Compound; Symmetry; Case; Theory; Remark; Result
trigonal tellurium; -; -; PBE+D3; -; lowest ω_opt(Γ) (< 0 if imaginary) 80.83 cm-1
orthorhombic AlSc2N3; Immm; -; PET-OMat-S (machine-learned potential); without LO-TO splitting; ω_max(Γ) 613 cm-1
monoclinic Hf2ZrTiSi4; Pm; +4.5% equibiaxial strain in (001); DFT (LDA); -; theoretical band gap 0.00 eV
rhombohedral LaBiSc2O6; R32; at p = 7.5 GPa; DFT-PBEsol; -; "a-axis lattice constant 5.672 Å; lattice constant c 13.43 Å; calculated density 7.105 g/cc; average nearest-neighbor distance ⟨dNN⟩ 2.102 Å; mean Sc-site bond distance (CN = 6) 2.054 Å"
monoclinic SnSi5C6; C2; +2.4% (100) biaxial strain, out-of-plane dimension fixed; DFT-PBEsol; -; "directionally averaged hole effective mass (harmonic mean) 0.480 m_e; strain energy Es 20.11 meV atom⁻¹; mean in-plane stress σ∥ (positive = tensile) 11.55 GPa"
rhombohedral Zr5Al2C3; R-3m; -; PET-OMat-S (machine-learned potential); -; "polycrystalline shear modulus in the Voigt-Reuss-Hill approximation 92.57 GPa; VRH Young's modulus 224.4 GPa; c11 265.7 GPa; c12 76.45 GPa; c13 59.33 GPa; c33 249.3 GPa"
tetragonal SnCd2Te3; I4/mmm; -; PBE+rVV10L; -; theoretical band gap 0.00 eV
trigonal Hg2SSe; P3m1; +2% [0001] uniaxial strain; DFT-PBEsol; -; "a-axis lattice constant 4.225 Å; lattice constant c 7.102 Å; calculated density 7.748 g/cc; average nearest-neighbor distance ⟨dNN⟩ 2.585 Å; smallest first-neighbour distance of selenium 2.647 Å; distance from selenium to the furthest atom in its first coordination sphere 2.679 Å"
Hf5CuSn3; P63/mcm; at 4 GPa; DFT-PBEsol; -; theoretical band gap 0.00 eV
1T-platinum diselenide; -; +2% [0001] uniaxial strain; PBE+D3(BJ); -; "density of states N(E) averaged over approximately EF ± 0.2 eV 0.237 states/eV per atom; Fermi velocity averaged over the Fermi surface 4.507 10⁵ m/s; strain energy Es 0.970 meV atom⁻¹; longitudinal stress in uniaxial tension (+) or compression (−) 0.839 GPa"
Lu2Ge2O5; P-3m1; -; DFT-HSE06; -; theoretical minimum vertical band gap 1.639 eV
monoclinic Sn2Sc2Se5; Cm; -; PET-OMat-S (machine-learned potential); without LO-TO splitting; ω_max(Γ) 231 cm-1